According to r2SCAN with HSE06 band edges, a nitrogen interstitial in GaAl3P4 (P-43m, cubic) (atomically ordered alloy) (remark: a lower state may be missing; a charge may not be stable) has a (2+/+) double donor level above the valence band of 0.04 eV and a (2+/+) double donor level below the conduction band of 2.26 eV.
At the HISS level, a palladium substitutional on indium in ZB InP (M_tot = 3 μ_B at q = 0, M_tot = 2 μ_B at q = -1) (remark: the spin is unsure; this method missed its lab check) shows a (0/−) acceptor level above the valence band of 0.77 eV and a (0/−) acceptor level below the conduction band of 0.95 eV.
According to r2SCAN+rVV10 with HSE06 band edges, interstitial Al in MgZnSe2 (P-4m2) (an ordered alloy) (remark: a lower state may be missing; an unsure finite-size correction; the host's gap may be too narrow) has a (3+/+) transition level above the valence band of 1.80 eV and a (3+/+) transition level below the conduction band of 1.14 eV.
At the r2SCAN+rVV10 with HSE06 band edges + a polaron self-interaction correction level, an arsenic substitutional on tellurium in Mg3CdTe4 (P-43m, cubic) (atomically ordered alloy) (remark: spin-orbit coupling matters here, and is left out; the host's gap may be too narrow; this method missed its lab check) shows a (0/−) acceptor level above the valence band of 0.87 eV and a (0/−) acceptor level below the conduction band of 1.89 eV.
At the r2SCAN level, a complex of an oxygen-site vacancy and an yttrium substitutional on aluminum in sapphire (Al2O3) (M_tot = 1 μ_B at q = +3, M_tot = 0 μ_B at q = +2) (remark: one charge would lose its carrier to a band; this method missed its lab check) shows a (3+/2+) triple donor level above the valence band of -0.38 eV and a (3+/2+) triple donor level below the conduction band of 7.53 eV.
At the r2SCAN with HSE06 band edges + a polaron self-interaction correction level, a niobium substitutional on germanium in alpha-quartz GeO2 (remark: less sure for a partly filled d or f shell; a charge may not be stable; the host's gap may be too narrow; this method missed its lab check) shows a (+/0) donor level above the valence band of 4.60 eV and a (+/0) donor level below the conduction band of 0.88 eV.
According to r2SCAN, an aluminum substitutional on zirconium in HfZrO4 (Pc, monoclinic) (M_tot = 2 μ_B at q = +1, M_tot = 1 μ_B at q = 0) (remark: the same atoms are lower as another defect; one charge would lose its carrier to a band; the host itself traps this carrier about as well; this method missed its lab check) has a (+/0) donor level above the valence band of -0.10 eV and a (+/0) donor level below the conduction band of 4.56 eV.
At the r2SCAN level, a complex of a gallium-site vacancy and a sulfur substitutional on nitrogen in wurtzite GaN (P6_3mc, hexagonal) (M_tot = 2 μ_B at q = 0, M_tot = 1 μ_B at q = -1) (remark: this method missed its lab check) shows a (0/−) acceptor level above the valence band of 1.02 eV and a (0/−) acceptor level below the conduction band of 1.34 eV.
According to r2SCAN, N on O's site in HfO2 (Pca21) (on the O site with 4 Hf neighbours at a mean 2.18 Å, net spin 0 μB at charge +5 and 1 μB at charge +4, in a metastable form at charge +5) (remark: it has rearranged away from the named sites; one charge is never the lowest (negative U); an unsure charge correction; one charge would lose its carrier to a band; a lower structure may be missing; the host itself traps this carrier about as well; this method missed its lab check) has a (5+/4+) transition level above the valence band of -0.46 eV and a (5+/4+) transition level below the conduction band of 5.39 eV.
According to HSE06, C on O's site next to interstitial Li in α-quartz SiO2 (P3221) (in its lowest form at each charge) (remark: not checked against measurements) has a (0/−) acceptor level above the valence band of 4.31 eV, a pressure coefficient of the (0/-1) transition level relative to the valence band maximum of 8 meV/GPa and a rate of change with pressure of EC − ET for the (0/-1) level of 98 meV/GPa.
According to HSE06, a bromine substitutional on nitrogen in YAl3N4 (Cm, monoclinic) (atomically ordered alloy, substitution at the 2a Wyckoff site, 4 neighbouring Al atoms, average site–Al distance 2.02 Å) (remark: a lower state may be missing; the host's gap may be too narrow; not converged with the cell's size) has a (2+/0) transition level above the valence band of 3.48 eV and a (2+/0) transition level below the conduction band of 0.25 eV.
According to DD-r2SCAN, a complex of an oxygen interstitial and a silicon-site vacancy in 4H-SiC (k-type Si site, M = 1 μB (q = -1), M = 0 μB (q = -2), metastable structure at q = -1) (remark: the same atoms are lower as another defect) has a (−/2−) double acceptor level above the valence band of 2.79 eV and a (−/2−) double acceptor level below the conduction band of 0.71 eV.